## YNi2Sn3 (I4/mmm)
r²SCAN results
formation enthalpy: -0.44 eV per atom